compound  space group  case  experiment  method  remark  calculated band gap [eV]
Nb4Mo (101)  #87  d_slab = 8.8 Å  -  r2SCAN  -  0.00
Hg3ZnTe4 (11-20)  #160  d_slab = 9.1 Å  -  PBEsol  -  0.83
Sr2AgAl  P21/m  (100) surface, 11.9 Å film  -  r2SCAN+D3(BJ)-ATM  -  0.00
AlTiSiN (10-10)  #186  d_slab = 7.4 Å  -  LDA  doubtful: a label or description may not fit the structure that was computed  0.00
WMn2Ga (110)  #123  d_slab = 4.2 Å  -  HSE06  -  0.00
AgHg2InS4  Cm  (010) surface, 4.1 Å film  -  HSEsol  -  2.78
WVO4 (100)  #113  d_slab = 9.4 Å  -  HSE06  doubtful  0.79
Sr2Ir2Sn (100)  #15  d_slab = 9.9 Å  -  PBEsol  -  0.00
Sc3RhCu2  -  slab model of the (10-10) surface, film thickness ~8 Å, {211}-oriented with respect to the parent cubic axes  -  HISS+SOC  -  0.00
MgSnPAs (010)  #9  d_slab = 12.7 Å  -  PBEsol  -  0.99
scandium oxide  #167  -  Sc2O3 (cubic, Ia-3): band gap = 6.0 eV  HSE06  -  6.01
HgSiO3  R-3c  -  -  HSE06  -  2.79
Ba2FeCu3Ga10  Cm  -  -  PBEsol  -  0.00
NbAu4Ag (110)  #123  d_slab = 8.1 Å  -  HSE06  -  0.00
alpha-ruthenium(III) iodide  #148  free-standing 2D crystal, number of layers: 3  -  rVV10  -  0.00
In4AlGaAs4Sb2  #12  -  -  HSE06  -  0.00